Relaxed structures from a DFT study of adsorbed atomic S on the (110) surface of Mo (Im-3m); unreconstructed, with the step along [1-11], on the vicinal (5 4 -1) surface with terraces 11.5 Å wide, one S per 8.1 Å of step

They can include metastable forms, forms that only their symmetry keeps from distorting, and reference structures, such as a clean host or a free molecule. Many lattices were held, and may come from another functional.

A slab (69 Mo and 1 S atoms), relaxed in PBEsol with the first 33 atoms held:
70
Lattice="8.1268 0 0 0 11.7039 0 0 0 24.6" pbc="T T F"
Mo 0.903 7.524 5.491
Mo 3.612 7.524 5.491
Mo 6.321 7.524 5.491
Mo 1.806 10.032 5.973
Mo 4.515 10.032 5.973
Mo 7.224 10.032 5.973
Mo 0 0.836 6.456
Mo 2.709 0.836 6.456
Mo 5.418 0.836 6.456
Mo 0.903 3.344 6.939
Mo 3.612 3.344 6.939
Mo 6.321 3.344 6.939
Mo 1.806 5.852 7.421
Mo 4.515 5.852 7.421
Mo 7.224 5.852 7.421
Mo 0 8.36 7.904
Mo 2.709 8.36 7.904
Mo 5.418 8.36 7.904
Mo 0.903 10.868 8.387
Mo 3.612 10.868 8.387
Mo 6.321 10.868 8.387
Mo 1.806 1.672 8.869
Mo 4.515 1.672 8.869
Mo 7.224 1.672 8.869
Mo 0 4.18 9.352
Mo 2.709 4.18 9.352
Mo 5.418 4.18 9.352
Mo 0.903 6.688 9.835
Mo 3.612 6.688 9.835
Mo 6.321 6.688 9.835
Mo 1.806 9.196 10.317
Mo 4.515 9.196 10.317
Mo 7.224 9.196 10.317
Mo 0 0.008 10.792
Mo 2.705 0.003 10.797
Mo 5.419 0.003 10.795
Mo 0.883 2.527 11.261
Mo 3.593 2.524 11.263
Mo 6.302 2.526 11.261
Mo 1.773 5.038 11.762
Mo 4.479 5.052 11.795
Mo 7.192 5.051 11.788
Mo 2.668 7.539 12.281
Mo 5.387 7.558 12.279
Mo 8.096 7.558 12.279
Mo 0.876 10.033 12.749
Mo 3.595 10.037 12.727
Mo 6.289 10.056 12.709
Mo 1.806 0.84 13.208
Mo 4.509 0.843 13.21
Mo 7.225 0.836 13.216
Mo 5.382 3.343 13.683
Mo 2.67 3.363 13.686
Mo 8.09 3.352 13.691
Mo 0.903 5.847 14.206
Mo 3.615 5.881 14.206
Mo 6.288 5.862 14.221
Mo 4.539 8.376 14.588
Mo 7.223 8.357 14.639
Mo 1.861 8.42 14.651
Mo 5.411 10.876 15.037
Mo 2.691 10.905 15.052
Mo 8.116 10.903 15.053
Mo 0.932 1.699 15.513
Mo 3.623 1.693 15.518
Mo 6.331 1.68 15.514
Mo 1.808 4.115 15.943
Mo 4.492 4.102 15.921
Mo 7.194 4.098 15.919
S 0.505 7.19 16.218

A slab (69 Mo and 1 S atoms), relaxed in PBEsol with the first 33 atoms held:
70
Lattice="8.1268 0 0 0 11.7039 0 0 0 24.6" pbc="T T F"
Mo 0.903 7.524 5.491
Mo 3.612 7.524 5.491
Mo 6.321 7.524 5.491
Mo 1.806 10.032 5.973
Mo 4.515 10.032 5.973
Mo 7.224 10.032 5.973
Mo 0 0.836 6.456
Mo 2.709 0.836 6.456
Mo 5.418 0.836 6.456
Mo 0.903 3.344 6.939
Mo 3.612 3.344 6.939
Mo 6.321 3.344 6.939
Mo 1.806 5.852 7.421
Mo 4.515 5.852 7.421
Mo 7.224 5.852 7.421
Mo 0 8.36 7.904
Mo 2.709 8.36 7.904
Mo 5.418 8.36 7.904
Mo 0.903 10.868 8.387
Mo 3.612 10.868 8.387
Mo 6.321 10.868 8.387
Mo 1.806 1.672 8.869
Mo 4.515 1.672 8.869
Mo 7.224 1.672 8.869
Mo 0 4.18 9.352
Mo 2.709 4.18 9.352
Mo 5.418 4.18 9.352
Mo 0.903 6.688 9.835
Mo 3.612 6.688 9.835
Mo 6.321 6.688 9.835
Mo 1.806 9.196 10.317
Mo 4.515 9.196 10.317
Mo 7.224 9.196 10.317
Mo 2.707 0.005 10.796
Mo 5.414 0.001 10.795
Mo 8.125 0.003 10.795
Mo 0.885 2.527 11.265
Mo 3.591 2.524 11.265
Mo 6.304 2.523 11.262
Mo 4.485 5.04 11.766
Mo 7.191 5.047 11.792
Mo 1.775 5.051 11.794
Mo 2.668 7.548 12.271
Mo 5.379 7.54 12.272
Mo 8.097 7.559 12.275
Mo 3.593 10.029 12.741
Mo 6.302 10.032 12.732
Mo 0.887 10.062 12.712
Mo 1.801 0.833 13.214
Mo 4.511 0.836 13.212
Mo 7.216 0.838 13.208
Mo 2.676 3.347 13.683
Mo 8.102 3.343 13.699
Mo 5.385 3.358 13.69
Mo 0.857 5.889 14.219
Mo 3.643 5.871 14.192
Mo 6.321 5.877 14.222
Mo 1.833 8.385 14.64
Mo 4.564 8.4 14.597
Mo 7.22 8.391 14.567
Mo 0.004 10.901 15.042
Mo 2.703 10.877 15.059
Mo 5.4 10.904 15.055
Mo 0.91 1.625 15.536
Mo 3.618 1.695 15.515
Mo 6.322 1.669 15.519
Mo 1.794 4.124 15.912
Mo 7.211 4.074 15.931
Mo 4.567 4.088 15.95
S 2.284 6.53 16.174

A slab (69 Mo and 1 S atoms), relaxed in PBEsol with the first 33 atoms held:
70
Lattice="8.1268 0 0 0 11.7039 0 0 0 24.6" pbc="T T F"
Mo 0.903 7.524 5.491
Mo 3.612 7.524 5.491
Mo 6.321 7.524 5.491
Mo 1.806 10.032 5.973
Mo 4.515 10.032 5.973
Mo 7.224 10.032 5.973
Mo 0 0.836 6.456
Mo 2.709 0.836 6.456
Mo 5.418 0.836 6.456
Mo 0.903 3.344 6.939
Mo 3.612 3.344 6.939
Mo 6.321 3.344 6.939
Mo 1.806 5.852 7.421
Mo 4.515 5.852 7.421
Mo 7.224 5.852 7.421
Mo 0 8.36 7.904
Mo 2.709 8.36 7.904
Mo 5.418 8.36 7.904
Mo 0.903 10.868 8.387
Mo 3.612 10.868 8.387
Mo 6.321 10.868 8.387
Mo 1.806 1.672 8.869
Mo 4.515 1.672 8.869
Mo 7.224 1.672 8.869
Mo 0 4.18 9.352
Mo 2.709 4.18 9.352
Mo 5.418 4.18 9.352
Mo 0.903 6.688 9.835
Mo 3.612 6.688 9.835
Mo 6.321 6.688 9.835
Mo 1.806 9.196 10.317
Mo 4.515 9.196 10.317
Mo 7.224 9.196 10.317
Mo 2.708 0.012 10.801
Mo 5.418 0.009 10.798
Mo 8.12 0.004 10.791
Mo 0.879 2.526 11.266
Mo 3.593 2.534 11.26
Mo 6.303 2.526 11.265
Mo 1.768 5.048 11.793
Mo 7.188 5.048 11.792
Mo 4.478 5.05 11.783
Mo 2.67 7.546 12.273
Mo 5.387 7.545 12.265
Mo 8.094 7.547 12.267
Mo 0.892 10.038 12.727
Mo 3.605 10.034 12.73
Mo 6.31 10.039 12.735
Mo 1.807 0.821 13.181
Mo 4.521 0.841 13.219
Mo 7.23 0.841 13.228
Mo 2.684 3.337 13.687
Mo 5.388 3.364 13.687
Mo 8.109 3.357 13.704
Mo 0.899 5.861 14.235
Mo 3.61 5.884 14.214
Mo 6.296 5.916 14.209
Mo 1.824 8.367 14.578
Mo 4.529 8.386 14.579
Mo 7.241 8.38 14.575
Mo 2.684 10.904 15.036
Mo 5.407 10.891 15.057
Mo 8.117 10.887 15.064
Mo 3.616 1.684 15.496
Mo 6.305 1.65 15.536
Mo 0.903 1.619 15.562
Mo 4.537 4.136 15.937
Mo 7.15 4.097 15.921
Mo 1.91 4.133 15.952
S 0.466 2.998 17.516

A slab (69 Mo and 1 S atoms), relaxed in PBEsol with the first 33 atoms held:
70
Lattice="8.1268 0 0 0 11.7039 0 0 0 24.6" pbc="T T F"
Mo 0.903 7.524 5.491
Mo 3.612 7.524 5.491
Mo 6.321 7.524 5.491
Mo 1.806 10.032 5.973
Mo 4.515 10.032 5.973
Mo 7.224 10.032 5.973
Mo 0 0.836 6.456
Mo 2.709 0.836 6.456
Mo 5.418 0.836 6.456
Mo 0.903 3.344 6.939
Mo 3.612 3.344 6.939
Mo 6.321 3.344 6.939
Mo 1.806 5.852 7.421
Mo 4.515 5.852 7.421
Mo 7.224 5.852 7.421
Mo 0 8.36 7.904
Mo 2.709 8.36 7.904
Mo 5.418 8.36 7.904
Mo 0.903 10.868 8.387
Mo 3.612 10.868 8.387
Mo 6.321 10.868 8.387
Mo 1.806 1.672 8.869
Mo 4.515 1.672 8.869
Mo 7.224 1.672 8.869
Mo 0 4.18 9.352
Mo 2.709 4.18 9.352
Mo 5.418 4.18 9.352
Mo 0.903 6.688 9.835
Mo 3.612 6.688 9.835
Mo 6.321 6.688 9.835
Mo 1.806 9.196 10.317
Mo 4.515 9.196 10.317
Mo 7.224 9.196 10.317
Mo 2.704 0.004 10.795
Mo 5.414 0.009 10.795
Mo 8.123 0.008 10.798
Mo 0.877 2.528 11.266
Mo 3.591 2.525 11.267
Mo 6.302 2.53 11.265
Mo 1.764 5.053 11.773
Mo 4.475 5.056 11.787
Mo 7.193 5.051 11.791
Mo 2.66 7.541 12.272
Mo 5.372 7.549 12.26
Mo 8.081 7.551 12.27
Mo 0.893 10.042 12.734
Mo 3.593 10.038 12.734
Mo 6.31 10.033 12.735
Mo 1.801 0.849 13.218
Mo 4.51 0.834 13.207
Mo 7.218 0.839 13.221
Mo 5.387 3.349 13.693
Mo 2.685 3.364 13.67
Mo 8.105 3.362 13.706
Mo 0.89 5.912 14.239
Mo 3.595 5.87 14.212
Mo 6.275 5.894 14.193
Mo 1.825 8.399 14.585
Mo 4.515 8.384 14.569
Mo 7.214 8.397 14.563
Mo 2.691 10.896 15.058
Mo 5.41 10.903 15.058
Mo 8.12 10.892 15.052
Mo 6.305 1.649 15.532
Mo 0.905 1.697 15.519
Mo 3.629 1.665 15.517
Mo 4.537 4.101 15.942
Mo 7.177 4.145 15.918
Mo 1.926 4.073 15.983
S 0.533 5.862 16.706

A slab (69 Mo and 1 S atoms), relaxed in PBEsol with the first 33 atoms held:
70
Lattice="8.1268 0 0 0 11.7039 0 0 0 24.6" pbc="T T F"
Mo 0.903 7.524 5.491
Mo 3.612 7.524 5.491
Mo 6.321 7.524 5.491
Mo 1.806 10.032 5.973
Mo 4.515 10.032 5.973
Mo 7.224 10.032 5.973
Mo 0 0.836 6.456
Mo 2.709 0.836 6.456
Mo 5.418 0.836 6.456
Mo 0.903 3.344 6.939
Mo 3.612 3.344 6.939
Mo 6.321 3.344 6.939
Mo 1.806 5.852 7.421
Mo 4.515 5.852 7.421
Mo 7.224 5.852 7.421
Mo 0 8.36 7.904
Mo 2.709 8.36 7.904
Mo 5.418 8.36 7.904
Mo 0.903 10.868 8.387
Mo 3.612 10.868 8.387
Mo 6.321 10.868 8.387
Mo 1.806 1.672 8.869
Mo 4.515 1.672 8.869
Mo 7.224 1.672 8.869
Mo 0 4.18 9.352
Mo 2.709 4.18 9.352
Mo 5.418 4.18 9.352
Mo 0.903 6.688 9.835
Mo 3.612 6.688 9.835
Mo 6.321 6.688 9.835
Mo 1.806 9.196 10.317
Mo 4.515 9.196 10.317
Mo 7.224 9.196 10.317
Mo 2.706 0.005 10.797
Mo 5.413 0.007 10.795
Mo 8.122 0.009 10.796
Mo 0.881 2.528 11.268
Mo 3.58 2.526 11.262
Mo 6.289 2.533 11.274
Mo 1.77 5.048 11.793
Mo 4.483 5.055 11.793
Mo 7.196 5.057 11.785
Mo 2.672 7.546 12.271
Mo 5.382 7.544 12.27
Mo 8.09 7.548 12.27
Mo 0.893 10.039 12.733
Mo 3.598 10.037 12.731
Mo 6.308 10.045 12.737
Mo 1.798 0.841 13.215
Mo 4.507 0.84 13.22
Mo 7.225 0.833 13.21
Mo 5.426 3.347 13.65
Mo 2.703 3.36 13.704
Mo 8.1 3.363 13.687
Mo 0.904 5.871 14.228
Mo 3.622 5.86 14.205
Mo 6.311 5.857 14.224
Mo 1.826 8.379 14.573
Mo 4.543 8.373 14.569
Mo 7.245 8.38 14.574
Mo 2.693 10.88 15.049
Mo 5.403 10.891 15.046
Mo 8.113 10.893 15.059
Mo 0.908 1.678 15.507
Mo 3.62 1.69 15.491
Mo 6.317 1.704 15.497
Mo 7.204 4.117 15.946
Mo 1.771 4.121 16.002
Mo 4.548 4.149 16.023
S 3.163 4.724 17.769

A slab (69 Mo and 1 S atoms), relaxed in PBEsol with the first 33 atoms held:
70
Lattice="8.1268 0 0 0 11.7039 0 0 0 24.6" pbc="T T F"
Mo 0.903 7.524 5.491
Mo 3.612 7.524 5.491
Mo 6.321 7.524 5.491
Mo 1.806 10.032 5.973
Mo 4.515 10.032 5.973
Mo 7.224 10.032 5.973
Mo 0 0.836 6.456
Mo 2.709 0.836 6.456
Mo 5.418 0.836 6.456
Mo 0.903 3.344 6.939
Mo 3.612 3.344 6.939
Mo 6.321 3.344 6.939
Mo 1.806 5.852 7.421
Mo 4.515 5.852 7.421
Mo 7.224 5.852 7.421
Mo 0 8.36 7.904
Mo 2.709 8.36 7.904
Mo 5.418 8.36 7.904
Mo 0.903 10.868 8.387
Mo 3.612 10.868 8.387
Mo 6.321 10.868 8.387
Mo 1.806 1.672 8.869
Mo 4.515 1.672 8.869
Mo 7.224 1.672 8.869
Mo 0 4.18 9.352
Mo 2.709 4.18 9.352
Mo 5.418 4.18 9.352
Mo 0.903 6.688 9.835
Mo 3.612 6.688 9.835
Mo 6.321 6.688 9.835
Mo 1.806 9.196 10.317
Mo 4.515 9.196 10.317
Mo 7.224 9.196 10.317
Mo 2.706 0 10.802
Mo 8.123 0.001 10.796
Mo 5.405 11.701 10.792
Mo 0.884 2.529 11.254
Mo 3.587 2.521 11.262
Mo 6.3 2.517 11.262
Mo 1.77 5.046 11.781
Mo 4.485 5.043 11.785
Mo 7.186 5.052 11.785
Mo 2.694 7.524 12.229
Mo 5.397 7.552 12.286
Mo 8.099 7.553 12.291
Mo 0.89 10.041 12.73
Mo 3.585 10.021 12.751
Mo 6.312 10.043 12.751
Mo 1.783 0.832 13.228
Mo 4.489 0.823 13.222
Mo 7.187 0.875 13.176
Mo 2.675 3.35 13.686
Mo 5.374 3.361 13.687
Mo 8.087 3.36 13.688
Mo 0.912 5.865 14.202
Mo 3.617 5.884 14.204
Mo 6.336 5.886 14.224
Mo 1.856 8.309 14.588
Mo 4.548 8.385 14.581
Mo 7.26 8.376 14.648
Mo 2.665 10.868 15.137
Mo 5.374 10.891 15.059
Mo 8.054 10.954 15.081
Mo 0.921 1.697 15.514
Mo 3.599 1.661 15.516
Mo 6.326 1.668 15.492
Mo 1.815 4.123 15.909
Mo 4.52 4.121 15.909
Mo 7.212 4.111 15.916
S 1.012 9.422 16.518

A slab (69 Mo and 1 S atoms), relaxed in PBEsol with the first 33 atoms held:
70
Lattice="8.1268 0 0 0 11.7039 0 0 0 24.6" pbc="T T F"
Mo 0.903 7.524 5.491
Mo 3.612 7.524 5.491
Mo 6.321 7.524 5.491
Mo 1.806 10.032 5.973
Mo 4.515 10.032 5.973
Mo 7.224 10.032 5.973
Mo 0 0.836 6.456
Mo 2.709 0.836 6.456
Mo 5.418 0.836 6.456
Mo 0.903 3.344 6.939
Mo 3.612 3.344 6.939
Mo 6.321 3.344 6.939
Mo 1.806 5.852 7.421
Mo 4.515 5.852 7.421
Mo 7.224 5.852 7.421
Mo 0 8.36 7.904
Mo 2.709 8.36 7.904
Mo 5.418 8.36 7.904
Mo 0.903 10.868 8.387
Mo 3.612 10.868 8.387
Mo 6.321 10.868 8.387
Mo 1.806 1.672 8.869
Mo 4.515 1.672 8.869
Mo 7.224 1.672 8.869
Mo 0 4.18 9.352
Mo 2.709 4.18 9.352
Mo 5.418 4.18 9.352
Mo 0.903 6.688 9.835
Mo 3.612 6.688 9.835
Mo 6.321 6.688 9.835
Mo 1.806 9.196 10.317
Mo 4.515 9.196 10.317
Mo 7.224 9.196 10.317
Mo 2.707 0.007 10.799
Mo 5.423 0.012 10.794
Mo 8.125 0.006 10.803
Mo 0.882 2.525 11.266
Mo 3.59 2.526 11.269
Mo 6.292 2.523 11.26
Mo 4.473 5.048 11.79
Mo 7.183 5.042 11.785
Mo 1.771 5.053 11.779
Mo 2.675 7.545 12.269
Mo 5.39 7.541 12.268
Mo 8.091 7.553 12.273
Mo 3.626 10.023 12.689
Mo 6.329 10.049 12.746
Mo 0.905 10.043 12.75
Mo 1.8 0.843 13.209
Mo 4.504 0.831 13.228
Mo 7.225 0.847 13.23
Mo 5.362 3.346 13.708
Mo 2.662 3.357 13.706
Mo 8.071 3.399 13.658
Mo 0.895 5.884 14.21
Mo 3.611 5.88 14.217
Mo 6.31 5.882 14.215
Mo 1.825 8.369 14.576
Mo 4.537 8.392 14.557
Mo 7.261 8.388 14.579
Mo 2.754 10.842 15.04
Mo 0.016 10.897 15.142
Mo 5.441 10.906 15.066
Mo 6.3 1.658 15.513
Mo 0.877 1.759 15.537
Mo 3.603 1.659 15.6
Mo 4.492 4.099 15.925
Mo 7.229 4.129 15.903
Mo 1.789 4.15 15.93
S 1.706 0.058 16.965
